monoclinic CH6N4O4 in P2_1/c, under 2 GPa by rVV10 -> computed smallest direct gap 2.109 eV